r²SCAN run on Cu4O(PO4)2 (P-1) finished: bulk modulus K = 84 GPa
r²SCAN run on intermetallic Pr5Ru3Al2 (I213) finished: average volume per atom = 24.4 Å³ per atom